Calculated properties

amorphous GeSe, reaction Ge-Se + CH3OH → Ge-OCH3 + H-Se of one molecule with one Ge-Se bond, at the bond with the lowest transition state found / r²SCAN+rVV10 (remark: barely checked against measurements; a learned potential made the glass; probably about 0.2 eV too low, to judge by coupled cluster on molecules; a higher saddle may lie on the way) / activation barrier (from the molecule's lowest state beside the bond): 1.27 eV
otherwise H-covered Al$_{0.5}$Ga$_{0.5}$N(0001) surface, reaction CH3* + H* → CH4(g) (recombinative desorption) at two neighbouring top atoms (Ga-CH3 and Ga-H), H on three of every four top atoms, 1.02 nm² cell / r²SCAN+rVV10 (remark: this method missed its lab check on barriers; one random arrangement of the alloy) / activation barrier: 2.41 eV / reverse barrier (from the adsorbed products): 0.39 eV
otherwise H-passivated Ge(001)-2×1 surface, reaction Si2H5* + H* → SiH2* + SiH4(g) (elimination from an adsorbed fragment; the group's SiH3 leaves with the other site's H, and its Si atom bonds to that site) at neighbouring atoms of two dimers in one row (Ge-Si2H5 and Ge-H), 2.56 nm² surface cell / rev-vdW-DF2//r²SCAN+rVV10 (remark: not checked against measurements; a lower path may exist) / activation barrier: 2.19 eV / reverse barrier (from the adsorbed products): 1.48 eV
otherwise clean InP(111)A-2x2, reaction Cl* + H* → HCl(g) (recombinative desorption) at two bonded surface atoms (In-Cl and P-H), 1.80 nm² surface cell / ωB97M-V//r²SCAN+rVV10 (remark: r2SCAN+rVV10 missed its lab check on barriers) / activation barrier: 1.46 eV / reverse barrier (from the adsorbed products): 0.33 eV / overall barrier (largest rise from any state to a later one, desorption included): 1.47 eV
β-ZrF4(100) with one added ZrF4 unit, ligand transfer F* + SiCl4 → Cl* + SiFCl3, which hands Cl to the added Zr atom (originally bonded to 6 F; already with 1 Cl in place of as many F), 1.54 nm² cell / r²SCAN+rVV10 (remark: this method missed its lab check on barriers) / activation barrier (from the adsorbed state): 0.74 eV / transition-state energy (relative to the separated reactants): 0.14 eV / reverse barrier (from the adsorbed products): 0.80 eV / overall barrier (largest rise from any state to a later one, desorption included): 0.74 eV
LaCl$_{3}$(10$\bar{1}$0) slab, ligand transfer Cl* + Zn(C2H5)2 → C2H5* + ZnCl(C2H5), which hands C2H5 to a top La atom (originally bonded to 8 Cl), 1.96 nm² surface cell / rev-vdW-DF2//r²SCAN+rVV10 (remark: r2SCAN+rVV10 missed its lab check on barriers; a lower path may exist) / activation barrier (from the adsorbed state): 1.32 eV / transition-state energy (relative to the separated reactants): 0.59 eV / reverse barrier (from the adsorbed products): 0.43 eV / overall barrier (largest rise from any state to a later one, desorption included): 1.73 eV
Si(100)-(2×1), with one H on each dimer atom, etch step H2O2(g) → H2O (near the surface, with no covalent bond to it) + O (on the site's neighbour Si and a further Si), with the surface's Si-Si and As-Si parted (the first reaction of H2O2 near the Si-Si back bond of (*Si)2(*SiH)SiH; doped with As; As in place of a subsurface Si, two bonds from the site), 1.18 nm² cell / rev-vdW-DF2//r²SCAN+rVV10 (remark: r2SCAN+rVV10 missed its lab check on barriers; a state is metallic, and so sensitive to the k-mesh; another bond may react more easily; for very heavy doping, and the dopant's effect is uncertain by about 0.1 eV) / activation barrier (from the adsorbed state): 0.11 eV / transition-state energy (relative to the separated reactants): -0.21 eV / reverse barrier: 3.74 eV / overall barrier (largest rise from any state to a later one): 0.11 eV
fluorinated (111)-oriented slab of bixbyite In$_{2}$O$_{3}$ with 3.4 × 10¹⁴ fluorine atoms per cm², ligand transfer F* + Al(CH3)3 → CH3* + AlF(CH3)2, which hands CH3 to a top In atom (originally bonded to 3 O and 3 F), 1.78 nm² surface cell / HSE06-D3(BJ)//r²SCAN+rVV10 (remark: r2SCAN+rVV10 missed its lab check on barriers; a higher saddle may lie on the way; the reagent may bind far more strongly at the surface's O) / activation barrier (from the adsorbed state): 1.15 eV / overall barrier (largest rise from any state to a later one, desorption included): 2.57 eV
otherwise clean GaAs(001)-c(4×4)α, reaction H2(g) + CH3* → H* + CH4(g) (exchange with a surface group; the molecule's H atom bonds to the surface group's C atom, and the rest of the molecule stays on the surface) at a surface Ga atom, with H on a neighbouring As, dimer in the middle of its block, 1.28 nm² surface cell / r²SCAN+rVV10 (remark: not checked against measurements) / activation barrier (from the adsorbed state): 1.66 eV / transition-state energy (relative to the separated reactants): 1.60 eV / reverse barrier (from the adsorbed products): 1.19 eV / overall barrier (largest rise from any state to a later one, desorption included): 1.66 eV
adsorbate-free β-Ga$_{2}$O$_{3}$(010), etch step CHF3(g) → CF2 (near the surface, with no covalent bond to it) + F (on 2 Ga) + H (on 1 O) (CHF3 breaking its C-F bond), 1.37 nm² surface cell / r²SCAN+rVV10 (remark: not checked against measurements; other bonds change too; the surface is metastable, as it has a lower form) / activation barrier (from the adsorbed state): 0.76 eV / transition-state energy (relative to the separated reactants): 0.06 eV / reverse barrier: 0.32 eV
Si$_{0.5}$Ge$_{0.5}$(100)-(2×1) slab with every dimer atom bonded to a single F, etch step F(g) → F (on its neighbour Si), with the surface's Si-Si parted (the first reaction of F• near the Ge-Si back bond of (*Ge)(*Si)(*SiF)GeF), near the site: one Si atom starts bonded to Si at 2.34, Si at 2.37, Si at 2.37, Ge at 2.40 Å, 1.22 nm² cell / RPBE//r²SCAN+rVV10 (remark: r2SCAN+rVV10 missed its lab check on barriers; a barrierless path may exist; a lower path may exist; another bond may react more easily; one random arrangement of the alloy; semilocal DFT tends to lower or remove radicals' barriers; the etchant has already bound at the start; the saddle may be that of another motion) / activation barrier (from the start of the path): 0.44 eV / transition-state energy (relative to the separated reactants): -2.64 eV
bare Ti(0001), etch step CH3Cl(g) → CH3 (on 3 Ti) + Cl (on 3 Ti) (CH3Cl breaking its C-Cl bond), 1.19 nm² cell / r²SCAN+rVV10 (remark: not checked against measurements; r2SCAN+rVV10's magnetism here may be an artefact; the saddle may be that of another motion) / activation barrier (from the adsorbed state): 0.03 eV / transition-state energy (relative to the separated reactants): -0.50 eV / reverse barrier: 3.91 eV
SrTiO$_{3}$ in non-crystalline form, reaction Ti-O + NH3 → Ti-NH2 + H-O of one molecule with one Ti-O bond, for the bond with the lowest-energy transition state found / PBE0-D3(BJ) on r²SCAN+rVV10 geometries (remark: barely checked against measurements; a learned potential made the glass; probably about 0.2 eV too low, to judge by coupled cluster on molecules; the search is unsure in glasses with a metal; the attacked bond doesn't fully break) / activation barrier (from the molecule's lowest state beside the bond): 0.18 eV
amorphous Si3N4 with 4.3 NH2 and 4.3 NH per nm², etch step (*N)3Si(NH2) + HF(g) + NH3(g) → (*N)2SiF(NH2) + *NH + NH3(g) (HF breaking the Si-N back bond, with NH3 as the proton's relay), at the Si that starts bonded to N at 1.73, N at 1.73, N at 1.79 and N at 1.79 Å, whose 1.79 Å bond breaks, 1.16 nm² cell / rev-vdW-DF2//r²SCAN+rVV10 (remark: r2SCAN+rVV10 missed its lab check on barriers; a higher saddle may lie on the way; a lower path may exist; its edge-sharing tetrahedra may be unusually reactive; one patch of a glass that a learned potential made; one site of one small amorphous model; other bonds change too; the saddle covers only a later part of the step; the surface is metastable, as it has a lower form) / activation barrier (from the adsorbed state): 0.97 eV / transition-state energy (relative to the separated reactants): -0.45 eV / overall barrier (largest rise from any state to a later one, desorption included): 1.09 eV
pristine W(110) surface, reaction WF4* → WF3* + F* (further dissociation; following WF6 → WF5* + F* and then WF5* → WF4* + F*; the grafted W is bonded to four W of the surface), 1.13 nm² surface cell / RPBE//r²SCAN+rVV10 (remark: not checked against measurements) / activation barrier: 0.75 eV / reverse barrier: 0.93 eV
NH$_{2}$/OH/NH-terminated a-Si$_{2}$N$_{2}$O (1.7, 3.4 and 3.4 groups/nm², respectively), etch step (*NH)2(*O)SiF + HF(g) → (*NH)2SiF2 + *OH (HF breaking the Si-O back bond, with a neighbouring group of the surface as the proton's relay), on the Si atom starting with Si–F (1.59 Å), Si–O (1.64 Å) and Si–N (1.69, 1.71 Å) bonds, rupture of the 1.64 Å bond, 1.18 nm² per cell / RPBE//r²SCAN+rVV10 (remark: r2SCAN+rVV10 missed its lab check on barriers; its edge-sharing tetrahedra may be unusually reactive; one patch of a glass that a learned potential made; one site of one small amorphous model; the surface is metastable, as it has a lower form) / activation barrier (from the adsorbed state): 1.78 eV / transition-state energy (relative to the separated reactants): 1.21 eV / reverse barrier: 1.60 eV / overall barrier (largest rise from any state to a later one): 1.78 eV